DFT results

1. MgZn2F6 (space group P4_2/mnm): HSE electronic permittivity 2.17, refractive index 1.47, birefringence 0.026, reflectance below the gap 0.036, electronic polarisability 6.80 Å³ per formula unit
2. GaRuF6 (space group R-3): r2SCAN and HSE06 strongest infrared line 536 cm-1, strongest infrared line's intensity 1094 km/mol, total infrared intensity 2482 km/mol, highest polar longitudinal frequency 655 cm-1